revPBE predicts that a neutral Vac_Mg center (site 2 of 2) in Mg2SnSiN4 (I-4) (32-atom cell) has a calculated widest gap near the Fermi level of 1.751 eV and a calculated gap between filled and empty levels of 0.000 eV. DFT-PBE gives In2AlAs2Sb(100) (Imm2) (6.5 Å film) an ionization energy of 4.87 eV. DFT-PBEsol predicts that a Ga_Zn center (site 3 of 4) in ZnS (R3m) (1 in 16) (remark: doubtful: the moment doesn't fit the electron count, so bands are partly filled on this k-mesh) has a net spin moment of the cell of 0.632 μB and a largest spin moment on one atom of 0.179 μB. PW91 gives Li2PdIn(110) (F-43m) (4.5 Å film) (remark: doubtful: it includes the strain energy of another functional's geometry) a surface energy of 0.72 J/m2.